Simulation summary

## Al₅Rh₂La (Immm)
DFT-r2SCAN results
net magnetic moment μ: 0.00 μ_B/atom

## Sn₂RuSc (Immm)
DFT-r2SCAN results
net magnetic moment μ: 0.00 μ_B/atom

## PtIn2GeS5 (P32)
r2SCAN+rVV10 results
net magnetic moment μ: 0.00 μ_B/atom

## Cr₂Ti₄C₅As (P6₃/mmc)
DFT-r2SCAN results
net magnetic moment μ: 0.00 μ_B/atom

## Fe₄LaSi₂ (R3̄m)
DFT-r2SCAN results
remark: the magnetic order is undecided
net magnetic moment μ: 1.33 μ_B/atom

## RuGe (Pm3̄m)
DFT-r2SCAN results
net magnetic moment μ: 0.00 μ_B/atom

## Ca₄SrSi₂ (Cm)
DFT-r2SCAN results
remark: the magnetic order is undecided
net magnetic moment μ: 0.02 μ_B/atom

## CuB2O4 (P-1)
r2SCAN+U results
net magnetic moment μ: 0.00 μ_B/atom

## ScAuMgSiS₄ (Pnnm)
r2SCAN+rVV10 results
net magnetic moment μ: 0.00 μ_B/atom

## Pd2HfO5 (Pm)
DFT-r2SCAN results
net magnetic moment μ: 0.00 μ_B/atom

## ordered In₀.₅Al₀.₅Bi (P2/m)
r2SCAN+rVV10 results
net magnetic moment μ: 0.00 μ_B/atom

## tetragonal Nb₅Ge₃
DFT-r2SCAN results
net magnetic moment μ: 0.00 μ_B/atom

## Be₁₂Cr₂Ta₃C₁₀ (P4/mmm)
DFT-r2SCAN results
net magnetic moment μ: 0.00 μ_B/atom

## chalcopyrite MgSiP₂
DFT-HSE06 results
net magnetic moment μ: 0.00 μ_B/atom

## CuBS₂ (P4̄2m)
DFT-r2SCAN results
net magnetic moment μ: 0.00 μ_B/atom

## spinel CoNi₂O₄ (Fd3̄m)
r2SCAN+U results
net magnetic moment μ: 0.14 μ_B/atom

## AlLaSiS₅ (Fmmm)
r2SCAN+rVV10 results
net magnetic moment μ: 0.00 μ_B/atom

## MoGaO₄ (I4₁/a)
DFT-r2SCAN results
net magnetic moment μ: 0.17 μ_B/atom

## MgO
r2SCAN+rVV10 results
net magnetic moment μ: 0.00 μ_B/atom

## WHgI₆ (P4₂/mcm)
r2SCAN+rVV10 results
net magnetic moment μ: 0.05 μ_B/atom

## Ti₃LiCN₃ (Pm3̄m)
DFT-r2SCAN results
net magnetic moment μ: 0.00 μ_B/atom

## Ga₂CoO₅ (Pnnm)
r2SCAN+U results
net magnetic moment μ: 0.00 μ_B/atom

## Si₅O₆ (P4̄m2)
r2SCAN+U results
net magnetic moment μ: 0.00 μ_B/atom

## Ga₃BiO₆ (Cmc2₁)
DFT-r2SCAN results
net magnetic moment μ: 0.00 μ_B/atom